Formula & Case & Method & Remark & Calculated Γ-point band gap of the cell before the molecule is introduced [eV] & Calculated supercell band gap at Γ with the unreacted molecule nearby [eV] & Calculated band gap E$_g$ at Γ for the transition structure [eV] & Calculated HOMO–LUMO gap of the product cell at Γ [eV] \\
\hline
OSG network (SiCOH) of composition Si$_{27}$C$_{18}$O$_{45}$H$_{54}$ with 1.5 silicon atoms per CH3 group & reaction Si-CH3 + NH3 → Si-NH2 + CH4 of one molecule with one Si-CH3 bond, at one 1.84 Å bond picked as typical, with the attacked Si bonded to 3 O and 1 C, and the leaving C to 3 H and 1 Si at angles of 109°, 111° and 113° to the bond & PBE0-D3(BJ) on r²SCAN+rVV10 geometries & the glass is a bond-switching model & 7.97 & 6.91 & 6.78 & 7.23 \\